Calculated properties

formula & space group & case & theory & result \\
\hline
cubic RuIn$_{31}$Sb$_{32}$ (ruthenium indium antimonide) & P$\bar{4}$3m & - & r2SCAN+rVV10 & magnetic moment per atom 0.00 Bohr magnetons per atom \\
triclinic Y$_{16}$Mo$_{15}$O$_{48}$Se & P$\bar{1}$ & - & r2SCAN+U & magnetic moment per atom 0.03 Bohr magnetons per atom \\
triclinic Hg$_{2}$Mo$_{2}$O$_{7}$ (mercury molybdenum oxide) & P$\bar{1}$ & - & DFT (r2SCAN) & formation enthalpy -1.64 eV atom⁻¹ \\
orthorhombic SrPd$_{2}$Sb (strontium palladium antimonide) & Pnma & - & DFT (r2SCAN) & formation enthalpy -0.84 eV atom⁻¹ \\
BePbP2 & I-42d & - & DFT (r2SCAN) & mass density 5.52 g/cm³; signed distance to the hull of all other phases (positive above) 201 meV per atom; cohesive energy E$_{c}$ 3.45 eV atom⁻¹ \\
orthorhombic Hf$_{2}$CuGe$_{4}$ (hafnium copper germanide) & Cmcm & (021)-oriented surface & DFT (r2SCAN) & work function Φ 4.60 eV \\
hexagonal Ca(SH)Br & P6$_{3}$mc & - & r2SCAN+rVV10 & formation enthalpy -1.52 eV atom⁻¹ \\
La2Si & I4/mmm & - & DFT (r2SCAN) & formation enthalpy -0.48 eV atom⁻¹ \\